[PBEsol ΔSCF on r2SCAN+rVV10 geometries] amorphous Al2O3 with 7.2 F atoms/nm², C atom (bonded to 3 H and C) of intact adsorbed Pt(MeCp)Me3, adsorbed at a surface density of 0.90 × 10¹⁴ per cm² (remark: its lab check passed, but had no case like this; one small patch, and a learned potential made the glass; the surface is metastable, as it has a lower form): EB(C 1s) (adsorbate-free surface E_vac = 0, calibrated to one experimental line) = 290.91 eV
[PBEsol ΔSCF on r2SCAN+rVV10 geometries] a-HfO2 (6.7 OH/nm²), C atom (in C9H17N2Zr; bonded to 3 H and N; C-N 1.47 Å) of the adsorbed product of the step O-H* + ZrCp(NMe2)3 → O-Zr(C5H5)(NMe2)2* + HNMe2, adsorbed at a surface density of 0.84 × 10¹⁴ per cm² (remark: its lab check passed, but had no case like this; one small patch, and a learned potential made the glass; the product may have lower forms): EB(C 1s) (adsorbate-free surface E_vac = 0, calibrated to one experimental line) = 289.98 eV